formula; case; theory; remark; result
loss of one O atom from adsorbed HCOO to the Mo(321) surface, leaving HCO* and O*; -; harmonic transition-state theory on RPBE//rev-vdW-DF2; -; "log10 of the forward rate constant in s⁻¹ (200 °C) 3.9; log10 of the forward rate constant in s⁻¹ (300 °C) 5.4; log10 of the forward rate constant in s⁻¹ (400 °C) 6.4; log10 of the backward rate constant in s⁻¹ (300 °C, per site at unit coverages) -1.9"
loss of one Cl atom from adsorbed AlCl3 to the Ru(0001) surface, leaving AlCl2* and Cl*; -; harmonic transition-state theory on r2SCAN+rVV10//rev-vdW-DF2; "the same calculation in rev-vdW-DF2 missed its lab check on barriers; it probably has a faster way to split; no saddle, as the path falls straight to the products"; "log10 of the forward rate constant in s⁻¹ (200 °C) 13.0; log10 of the forward rate constant in s⁻¹ (300 °C) 13.0; log10 of the forward rate constant in s⁻¹ (400 °C) 13.0; log10 of the backward rate constant in s⁻¹ (300 °C, per site at unit coverages) 9.7; log10 of the reaction probability per collision from the gas (300 °C) 0.0"
SiBr2N(CH3)2* → N(CH3)2* + SiBr2* on the Si-terminated (10-11) surface of hexagonal MoSi2; -; harmonic transition-state theory on RPBE//rev-vdW-DF2; "the saddle has no imaginary mode on a rigid slab; the barrier may be too low, as DFT didn't follow the whole path"; "log10 of the forward rate constant in s⁻¹ (200 °C) 9.1; log10 of the forward rate constant in s⁻¹ (300 °C) 9.9; log10 of the forward rate constant in s⁻¹ (400 °C) 10.4; log10 of the backward rate constant in s⁻¹ (300 °C, per site at unit coverages) 5.6"
Ir–ring bond cleavage in adsorbed Ir(cyclo[CH2CHCHCHCHCH]) on Ir(211), giving Ir* and cyclo[CH2CHCHCHCHCH]*; -; harmonic transition-state theory on rev-vdW-DF2; "this method missed its lab check on barriers; a lower path, on which other bonds change too, may exist"; "log10 of the forward rate constant in s⁻¹ (200 °C) 3.9; log10 of the forward rate constant in s⁻¹ (300 °C) 5.4; log10 of the forward rate constant in s⁻¹ (400 °C) 6.6; log10 of the backward rate constant in s⁻¹ (300 °C, per site at unit coverages) 5.6"
reaction CH2C(O)CHC(CH)O* + O* → CH2C(O)CHC(C)O* + OH* on the Co(0001) surface; -; harmonic transition-state theory on rev-vdW-DF2; this method missed its lab check on barriers; "log10 of the forward rate constant in s⁻¹ (200 °C, per site at unit coverages) -1.2; log10 of the forward rate constant in s⁻¹ (300 °C, per site at unit coverages) 1.3; log10 of the forward rate constant in s⁻¹ (400 °C, per site at unit coverages) 3.1; log10 of the backward rate constant in s⁻¹ (300 °C, per site at unit coverages) 4.5"
the reaction CCN* → CN* + C* on Rh(211); -; harmonic transition-state theory on rev-vdW-DF2; this method missed its lab check on barriers; "log10 of the forward rate constant in s⁻¹ (200 °C) 4.8; log10 of the forward rate constant in s⁻¹ (300 °C) 6.2; log10 of the forward rate constant in s⁻¹ (400 °C) 7.2; log10 of the backward rate constant in s⁻¹ (300 °C, per site at unit coverages) -3.5"
reaction Ni(CH2CHCH2)(Cp)* → Ni(CH2CHCH)(Cp)* + H* on Ni/Si-terminated NiSi(111); -; harmonic transition-state theory on optB88-vdW//rev-vdW-DF2; the same calculation in rev-vdW-DF2 missed its lab check on barriers; "log10 of the forward rate constant in s⁻¹ (200 °C) -0.5; log10 of the forward rate constant in s⁻¹ (300 °C) 1.9; log10 of the forward rate constant in s⁻¹ (400 °C) 3.6; log10 of the backward rate constant in s⁻¹ (300 °C, per site at unit coverages) -12.2; log10 of the reaction probability per collision from the gas (300 °C) -0.1"
the reaction CH3OH* → CH2OH* + H* on Si-terminated tetragonal WSi2(112); -; harmonic transition-state theory on RPBE//rev-vdW-DF2; -; "log10 of the forward rate constant in s⁻¹ (200 °C) -2.0; log10 of the forward rate constant in s⁻¹ (300 °C) 0.6; log10 of the forward rate constant in s⁻¹ (400 °C) 2.4; log10 of the backward rate constant in s⁻¹ (300 °C, per site at unit coverages) -4.5; log10 of the reaction probability per collision from the gas (300 °C) -14.3"
surface decomposition of SiCl2F* to SiCl2* + F* on the Si termination of NbSi2(10-12); -; harmonic transition-state theory on r2SCAN+rVV10//rev-vdW-DF2; "the same calculation in rev-vdW-DF2 missed its lab check on barriers; the saddle has no imaginary mode on a rigid slab"; "log10 of the forward rate constant in s⁻¹ (200 °C) 10.1; log10 of the forward rate constant in s⁻¹ (300 °C) 10.6; log10 of the forward rate constant in s⁻¹ (400 °C) 10.9; log10 of the backward rate constant in s⁻¹ (300 °C, per site at unit coverages) 11.1"
reaction Cu(dmap)2* → Cu(CH3N(CH3)CH2C(CH3)O)(dmap)* + H* on Cu(111); dmap: 1-dimethylamino-2-propoxide; harmonic transition-state theory on rev-vdW-DF2; this method missed its lab check on barriers; "log10 of the forward rate constant in s⁻¹ (200 °C) 6.4; log10 of the forward rate constant in s⁻¹ (300 °C) 7.6; log10 of the forward rate constant in s⁻¹ (400 °C) 8.5; log10 of the backward rate constant in s⁻¹ (300 °C, per site at unit coverages) 6.5; log10 of the reaction probability per collision from the gas (300 °C) 0.0"
CCC* dissociation into C2* and C* on the Al/Ni-terminated NiAl(110) surface; -; harmonic transition-state theory on r2SCAN+rVV10//rev-vdW-DF2; the same calculation in rev-vdW-DF2 missed its lab check on barriers; "log10 of the forward rate constant in s⁻¹ (200 °C) 1.4; log10 of the forward rate constant in s⁻¹ (300 °C) 3.4; log10 of the forward rate constant in s⁻¹ (400 °C) 4.8; log10 of the backward rate constant in s⁻¹ (300 °C, per site at unit coverages) -1.1"
elementary step SiClCH3* → CH3* + SiCl* over the Si termination of C49-TiSi2(021) indexed with a < c < b; -; harmonic transition-state theory on RPBE//rev-vdW-DF2; -; "log10 of the forward rate constant in s⁻¹ (200 °C) -0.7; log10 of the forward rate constant in s⁻¹ (300 °C) 1.6; log10 of the forward rate constant in s⁻¹ (400 °C) 3.2; log10 of the backward rate constant in s⁻¹ (300 °C, per site at unit coverages) -1.1"
the reaction TaH3(Cp)* → TaH3* + (Cp)* on Si-terminated TaSi2(10-12); -; harmonic transition-state theory on optB88-vdW//rev-vdW-DF2; "the same calculation in rev-vdW-DF2 missed its lab check on barriers; the surface itself rearranges; a much lower path may exist; DFT didn't follow the whole path"; "log10 of the forward rate constant in s⁻¹ (200 °C) -12.6; log10 of the forward rate constant in s⁻¹ (300 °C) -8.2; log10 of the forward rate constant in s⁻¹ (400 °C) -5.1; log10 of the backward rate constant in s⁻¹ (300 °C, per site at unit coverages) 3.0"
Ti(NH)I4(ad) → Ti(HI)NI3(ad) on TiN(100) (N/Ti-terminated); -; harmonic transition-state theory on RPBE//rev-vdW-DF2; "a much lower path may exist; only an estimate, as no saddle converged"; "log10 of the forward rate constant in s⁻¹ (200 °C) -30.4; log10 of the forward rate constant in s⁻¹ (300 °C) -22.7; log10 of the forward rate constant in s⁻¹ (400 °C) -17.4; log10 of the backward rate constant in s⁻¹ (300 °C) -14.0"
reaction Al(iPr-amd)(CH3)2* → Al(iPr-amd)(CH3)* + CH3* on Al/Co-terminated CoAl(110); iPr-amd: N,N'-diisopropylacetamidinate; harmonic transition-state theory on optB88-vdW//rev-vdW-DF2; the same calculation in rev-vdW-DF2 missed its lab check on barriers; "log10 of the forward rate constant in s⁻¹ (200 °C) 11.2; log10 of the forward rate constant in s⁻¹ (300 °C) 11.4; log10 of the forward rate constant in s⁻¹ (400 °C) 11.6; log10 of the backward rate constant in s⁻¹ (300 °C, per site at unit coverages) 3.6; log10 of the reaction probability per collision from the gas (300 °C) 0.0"
step in which adsorbed Al(CH3)2Cl and adsorbed ScCl3 react to give adsorbed Al(CH3)2Cl2 and adsorbed ScCl2 on Al/Sc-terminated Al3Sc(111); -; harmonic transition-state theory on RPBE//rev-vdW-DF2; only an estimate, as no saddle converged; "log10 of the forward rate constant in s⁻¹ (200 °C, per site at unit coverages) 1.9; log10 of the forward rate constant in s⁻¹ (300 °C, per site at unit coverages) 3.8; log10 of the forward rate constant in s⁻¹ (400 °C, per site at unit coverages) 5.2; log10 of the backward rate constant in s⁻¹ (300 °C, per site at unit coverages) 11.5"
reaction Ir(acac)3* → Ir(CH3C(O)CHC(CH2)O)(acac)2* + H* on Al/Ir-terminated IrAl(110); acac: acetylacetonate; harmonic transition-state theory on RPBE//rev-vdW-DF2; the reactant is unbound in this method, so this means little; "log10 of the forward rate constant in s⁻¹ (200 °C) 9.6; log10 of the forward rate constant in s⁻¹ (300 °C) 9.9; log10 of the forward rate constant in s⁻¹ (400 °C) 10.0"